DFT results

ZrTiNbN3 (zirconium titanium niobium nitride) (Imm2), (001) biaxial strain, ε∥ = -2.4%, ε⊥ = 0 / GGA-PBEsol / average nearest-neighbor distance 2.121 Å / min. Ti–1NN distance 2.076 Å / longest Ti–X distance (X = first-shell neighbor) 2.144 Å
Pb5Cl2Br8 (P4/n), keeping the Ba5Cl2Br8 lattice / GGA-PBEsol / average nearest-neighbor distance 3.099 Å / Pb-site bond length averaged over the 8 nearest neighbours 3.267 Å
Cu2InGaS4 (I-4), on the lattice of Cu2InGaSe4 / r²SCAN / average nearest-neighbor distance 2.433 Å / S-site bond length averaged over the 4 nearest neighbours 2.471 Å
Sn5SiGe6 (P31m), (0001) biaxial strain, ε∥ = +2%, ε⊥ = 0 / GGA-PBE / average nearest-neighbor distance 2.608 Å / min. Sn–1NN distance 2.696 Å / longest Sn–X distance (X = first-shell neighbor) 2.761 Å
NbWO4 (niobium tungsten oxide) (Cmmm), applied [001]–[100] shear of +4.5% / GGA-PBEsol / average nearest-neighbor distance 1.993 Å / min. O–1NN distance 1.959 Å / longest O–X distance (X = first-shell neighbor) 2.083 Å
SbSe3 (P4/mmm), on the lattice of AgSe3 / GGA-PBEsol / average nearest-neighbor distance 2.758 Å / Sb-site bond length averaged over the 6 nearest neighbours 2.780 Å
VCoSi (Pnma), +2.25% shear strain between [001] and [010] / GGA-PBEsol / average nearest-neighbor distance 2.298 Å / min. Co–1NN distance 2.209 Å / longest Co–X distance (X = first-shell neighbor) 2.256 Å
MnSbSe2I (C2/m), (001) biaxial strain, ε∥ = +4.5%, ε⊥ = 0 / GGA-PBE / average nearest-neighbor distance 2.699 Å / min. Se–1NN distance 2.612 Å / longest Se–X distance (X = first-shell neighbor) 2.921 Å
ReMoO6 (rhenium molybdenum oxide) (P4/mmm), (001) biaxial strain, ε∥ = +2%, ε⊥ = 0 / LDA / average nearest-neighbor distance 1.875 Å
PbWS2Se2 (Cm), keeping the SnWS2Se2 lattice / rVV10 / average nearest-neighbor distance 2.510 Å / Pb-site bond length averaged over the 6 nearest neighbours 2.867 Å
ScTaO4 (scandium orthotantalate) (I-4m2), keeping the YTaO4 lattice / GGA-PBE / average nearest-neighbor distance 2.056 Å / Sc-site bond length averaged over the 4 nearest neighbours 2.142 Å
KNbO3 (Pm-3m), +2.25% biaxial strain in the (001) plane, other dimensions held / GGA-PBEsol / average nearest-neighbor distance 2.182 Å / min. K–1NN distance 2.850 Å / longest K–X distance (X = first-shell neighbor) 2.882 Å
Hf4CAs4 (I4/mmm), on the lattice of Hf4CP4 / GGA-PBEsol / average nearest-neighbor distance 2.409 Å / first-shell ⟨d⟩ at the As site 2.648 Å
Ca2HfZrO6 (calcium hafnium zirconium oxide) (Fm-3m), keeping the Pb2HfZrO6 lattice / r²SCAN / average nearest-neighbor distance 2.240 Å / Ca-site bond length averaged over the 12 nearest neighbours 2.932 Å
cubic tripotassium bismuthide, uniaxially strained by +2% along [110], zero transverse strain / r²SCAN / average nearest-neighbor distance 3.725 Å / min. Bi–1NN distance 3.722 Å / longest Bi–X distance (X = first-shell neighbor) 3.782 Å
Mg3FeSi2O8 (Pmc21), +2.25% uniaxial strain along [010], other dimensions held / r²SCAN / average nearest-neighbor distance 1.762 Å / min. Mg–1NN distance 2.063 Å / longest Mg–X distance (X = first-shell neighbor) 2.227 Å
Ni3In2Sb2 (nickel indium antimonide) (C2/m), applied [100]–[010] shear of +4.5% / GGA-PBE / average nearest-neighbor distance 2.608 Å / min. Ni–1NN distance 2.598 Å / longest Ni–X distance (X = first-shell neighbor) 2.801 Å
Sc4GaN5 (scandium gallium nitride) (C2/m), (100) biaxial strain, ε∥ = +2%, ε⊥ = 0 / GGA-PBE / average nearest-neighbor distance 2.253 Å / min. Ga–1NN distance 2.246 Å / longest Ga–X distance (X = first-shell neighbor) 2.272 Å
Na3Cl2I (P-3m1), (0001) biaxial strain, ε∥ = +2.4%, ε⊥ = 0 / GGA-PBE / average nearest-neighbor distance 2.999 Å / min. Na–1NN distance 2.955 Å / longest Na–X distance (X = first-shell neighbor) 3.209 Å
PbS (lead monosulfide) (Fm-3m), keeping the PbSe lattice / GGA-PBEsol / average nearest-neighbor distance 3.052 Å / S-site bond length averaged over the 6 nearest neighbours 3.052 Å
TiV2NbO8 (titanium vanadium niobium oxide) (Immm), applied [100]–[001] shear of +0.75% / GGA-PBEsol / average nearest-neighbor distance 1.944 Å / min. Ti–1NN distance 1.953 Å / longest Ti–X distance (X = first-shell neighbor) 1.968 Å
Cr2WMoN4 (chromium tungsten molybdenum nitride) (P3m1), (0001) biaxial strain, ε∥ = -3.6%, ε⊥ = 0 / GGA-PBEsol (remark: doubtful) / average nearest-neighbor distance 2.021 Å / min. Mo–1NN distance 2.116 Å / longest Mo–X distance (X = first-shell neighbor) 2.160 Å
Hf2ZrS6, sheet, +2% biaxial strain in its plane / GGA-PBEsol / average nearest-neighbor distance 2.543 Å / thickness excluding van der Waals radii 2.829 Å / min. Zr–1NN distance 2.562 Å / longest Zr–X distance (X = first-shell neighbor) 2.568 Å
TaWS4 (tantalum tungsten sulfide), 2D sheet, keeping the TaWSe4 lattice / GGA-PBE / average nearest-neighbor distance 2.465 Å / thickness excluding van der Waals radii 3.051 Å / S-site bond length averaged over the 3 nearest neighbours 2.481 Å
TiSnS3Se, 2D sheet, both in-plane lattice constants changed by +2% / LDA / average nearest-neighbor distance 2.468 Å / thickness excluding van der Waals radii 2.969 Å / min. S–1NN distance 2.385 Å / longest S–X distance (X = first-shell neighbor) 2.684 Å
MoO3, sheet, -2% biaxial strain in its plane / r²SCAN (remark: doubtful) / average nearest-neighbor distance 1.754 Å
NbMoS4 (niobium molybdenum sulfide), 2D sheet / GGA-PBE / average nearest-neighbor distance 2.431 Å / thickness excluding van der Waals radii 3.125 Å / a-axis lattice constant 3.277 Å / cell length b 5.683 Å / Nb-site bond length averaged over the 6 nearest neighbours 2.464 Å
PbGeCTe, 2D sheet, both in-plane lattice constants changed by +1% / GGA-PBE / average nearest-neighbor distance 2.296 Å / thickness excluding van der Waals radii 5.700 Å / min. Pb–1NN distance 2.431 Å / longest Pb–X distance (X = first-shell neighbor) 2.431 Å
TiVMo2N4 (titanium vanadium molybdenum nitride) (P-6m2), applied [11-20]–[0001] shear of +1.5% / GGA-PBEsol / average nearest-neighbor distance 2.099 Å / min. Ti–1NN distance 2.137 Å / longest Ti–X distance (X = first-shell neighbor) 2.169 Å
intermetallic Ti2Mo9Cu (C2/m), applied [100]–[001] shear of +1.12% / GGA-PBEsol / average nearest-neighbor distance 2.650 Å / min. Ti–1NN distance 2.647 Å / longest Ti–X distance (X = first-shell neighbor) 3.189 Å
berlinite (aluminium orthophosphate), uniaxially strained by +3% along [11-20], zero transverse strain / GGA-PBEsol / average nearest-neighbor distance 1.570 Å / min. O–1NN distance 1.534 Å / longest O–X distance (X = first-shell neighbor) 1.536 Å
MnClI, sheet / GGA-PBEsol (remark: not the ground state) / average nearest-neighbor distance 2.649 Å / thickness excluding van der Waals radii 2.993 Å / a-axis lattice constant 3.867 Å / Mn-site bond length averaged over the 6 nearest neighbours 2.696 Å